* (100) PtCuAl4 surface [C2/m, monoclinic], 13.4 Å film: HSEsol calculated bandgap 0.00 eV
* Cd2SnO4 [Pbam, orthorhombic]: vdW-DF3-opt2 calculated bandgap 0.54 eV